{"compound": "Ge₂InGaTe₅", "space_group": "#156", "system": "+2.25% biaxial strain in the (0001) plane, other dimensions held", "method": "rev-vdW-DF2", "strain-induced change in total energy [meV atom⁻¹]": 7.859, "mean in-plane stress σ∥ (positive = tensile) [GPa]": 1.978}
{"compound": "orthorhombic antimony(III) selenide", "system": "+2% biaxial strain in the (100) plane", "method": "r2SCAN+D3(BJ)", "me* [m_e]": 0.34, "experimental value": "unstrained Sb2Se3 (Pnma): electron mass = 2.2 m_e"}
{"compound": "ordered Sn₀.₅Ge₀.₅SSe", "space_group": "#6", "system": "+2.4% uniaxial strain along [001]", "method": "PET-OMAD-S+D3(BJ) (machine-learned potential)", "atomic volume [Å³/atom]": 20.9}
{"compound": "CdCoSeTe", "space_group": "#8", "system": "on the lattice of CdMnSeTe", "method": "PBEsol", "magnetic moment per atom [μB/atom]": 0.00}
{"compound": "SnPtS4", "space_group": "P2/m", "system": "-1.5% biaxial strain in the (001) plane", "method": "PBE+D3(BJ)", "distance from Sn to its farthest first-shell neighbor [angstrom]": 2.570, "out-of-plane strain normal to (001) [%]": 0.669}
{"compound": "Sr₂HfSnO₆", "space_group": "#87", "method": "LDA+U", "me* [m_e]": 0.37}
{"compound": "In₂BAs₃", "space_group": "#156", "method": "PBE", "average DOS within approximately ±0.2 eV of the Fermi level [states/eV per atom]": 0.066}
{"compound": "ordered Ge₀.₁Si₀.₉", "space_group": "#8", "system": "+2% uniaxial strain along [010]", "method": "PBEsol", "remark": "doubtful: the gap is so narrow that the bands may be inverted", "hole effective mass (harmonic mean over directions) [m_e]": 0.206}
{"compound": "Nb₇CrN₈", "space_group": "#164", "system": "on the lattice of Mo7CrN8", "method": "PBE", "average DOS within approximately ±0.4 eV of the Fermi level [states/eV per atom]": 0.365}
{"compound": "PdPtCo₂O₄", "space_group": "#12", "system": "+2% biaxial strain in the (010) plane, other dimensions held", "method": "LDA", "remark": "doubtful", "strain-induced change in total energy [meV atom⁻¹]": 15.32}
{"compound": "BeCd₂HgTe₄", "space_group": "#6", "method": "PBE", "lattice parameter a [angstrom]": 6.428, "unit-cell parameter b [angstrom]": 4.483, "cell length c [angstrom]": 9.022, "ρ [g/cm³]": 6.035, "mean nearest-neighbour distance [angstrom]": 2.663, "conventional unit cell angle β [degrees]": 90.01}
{"compound": "FeCo₂Ni", "space_group": "#123", "system": "-2% uniaxial strain along [100]", "method": "PBE", "magnetic moment per atom [μB/atom]": 1.53}
{"compound": "ZrTiSi2", "space_group": "Pmn21", "system": "-0.5% biaxial strain in the (001) plane", "method": "MACE-MPA-0 (machine-learned potential)", "strain-induced change in total energy [meV atom⁻¹]": 0.865, "mean in-plane stress σ∥ (positive = tensile) [GPa]": -1.703}
{"compound": "α-manganese monosulfide", "method": "revPBE", "remark": "not the ground state", "average DOS within approximately ±0.2 eV of the Fermi level [states/eV per atom]": 0.484, "Fermi velocity averaged over the Fermi surface [10⁵ m/s]": 5.433, "spin polarization near the Fermi level [%]": 2.50, "maximum atom-resolved spin moment [Bohr magnetons]": 4.165, "experimental value": "ordered moment = 5 μB (α, for Mn, 4.2 K)"}
{"compound": "ScInO3", "space_group": "R3c", "system": "-4.5% biaxial strain in the (0001) plane, other dimensions held", "method": "PET-OMAD-S (machine-learned potential)", "strain-induced change in total energy [meV atom⁻¹]": 73.74, "mean in-plane stress σ∥ (positive = tensile) [GPa]": -23.95}
{"compound": "ErGa₃", "space_group": "#221", "system": "at 10 GPa", "method": "r2SCAN", "magnetic moment per atom [μB/atom]": 0.67}
{"compound": "Pt₂CoNi₂Al₅", "space_group": "#12", "system": "+1.6% uniaxial strain along [010]", "method": "PBEsol", "atomic volume [Å³/atom]": 12.8}
{"compound": "Ru₅Rh", "space_group": "#25", "system": "+4.5% uniaxial strain along [100], other dimensions held", "method": "PBE", "average DOS within approximately ±0.4 eV of the Fermi level [states/eV per atom]": 0.993, "strain-induced change in total energy [meV atom⁻¹]": 41.74, "uniaxial stress (tension positive) [GPa]": 19.88}
{"compound": "AuNiPdSn", "space_group": "#156", "system": "-2.4% biaxial strain in the (11-20) plane", "method": "PBE", "average DOS within approximately ±0.2 eV of the Fermi level [states/eV per atom]": 0.529, "Fermi velocity averaged over the Fermi surface [10⁵ m/s]": 4.610, "strain-induced change in total energy [meV atom⁻¹]": 5.320, "mean in-plane stress σ∥ (positive = tensile) [GPa]": -2.121}
{"compound": "hafnium(III) nitride (HfN)", "space_group": "#194", "system": "+0.8% uniaxial strain along [0001]", "method": "PBE", "lattice parameter a [angstrom]": 3.145, "cell length c [angstrom]": 5.483, "ρ [g/cm³]": 13.61, "mean nearest-neighbour distance [angstrom]": 2.275, "smallest first-neighbour distance of hafnium [angstrom]": 2.275, "distance from Hf to its farthest first-shell neighbor [angstrom]": 2.275, "experimental value": "unstrained HfN (fcc, Fm-3m): density = 13.94 g/cm³"}
{"compound": "Cs₅RbI₆", "space_group": "#164", "method": "LDA", "me* [m_e]": 0.32}
{"compound": "TaNb3As2P2", "space_group": "Cm", "system": "-1% biaxial strain in the (001) plane", "method": "r2SCAN", "lattice parameter a [angstrom]": 11.97, "unit-cell parameter b [angstrom]": 3.343, "cell length c [angstrom]": 6.875, "ρ [g/cm³]": 8.442, "mean nearest-neighbour distance [angstrom]": 2.546, "smallest first-neighbour distance of tantalum [angstrom]": 2.513}
{"compound": "Sc8AlInN10", "space_group": "P-1", "method": "MS2", "atomic volume [Å³/atom]": 11.3}
{"compound": "In2AlAs3", "space_group": "I-4m2", "method": "PBE", "C44 [GPa]": 37.55}
{"compound": "V₃Mn₃GeSi₂", "space_group": "#46", "method": "PBE", "heat of formation [eV/atom]": -0.37}
{"compound": "cerium hexaboride (CeB₆)", "space_group": "#221", "method": "r2SCAN", "lowest optical phonon frequency at Γ (imaginary shown as negative) [1/cm]": 183.3}
{"compound": "GaAlO3", "space_group": "Cm", "system": "+0.5% biaxial strain in the (001) plane", "method": "PBE+D3(BJ)", "hole effective mass (harmonic mean over directions) [m_e]": 4.170}
{"compound": "ordered Sc₀.₄Ga₀.₄Al₀.₂N", "space_group": "#160", "method": "rev-vdW-DF2", "me* [m_e]": 0.36}
{"compound": "KNiPS₄", "space_group": "#136", "system": "+3% biaxial strain in the (001) plane, other dimensions held", "method": "r2SCAN", "remark": "doubtful", "hole effective mass (harmonic mean over directions) [m_e]": 4.463}
{"compound": "AlIn2GaS6", "space_group": "R3", "method": "MACE-MPA-0 (machine-learned potential)", "C44 [GPa]": 11.47, "polycrystalline Poisson's ratio ν (Hill average)": 0.390, "polycrystalline P-wave velocity [km s⁻¹]": 4.710, "vt (polycrystal) [km s⁻¹]": 1.998, "θD from the mean sound velocity [K]": 246.4}
{"compound": "AgCuCo", "space_group": "#156", "method": "PET-OMat-S (machine-learned potential)", "remark": "not the ground state", "heat of formation [eV/atom]": 0.28}
{"compound": "W₂RuFe₃", "space_group": "#40", "system": "-0.5% biaxial strain in the (010) plane", "method": "MACE-MPA-0 (machine-learned potential)", "atomic volume [Å³/atom]": 12.8}